| compound | symmetry | method | interband contribution to ε_2 at 3 eV | interband contribution to ε_2 at 5 eV |
|---|---|---|---|---|
| TaS2 | P63/mmc | r²SCAN+rVV10 | 4.8 | 8.8 |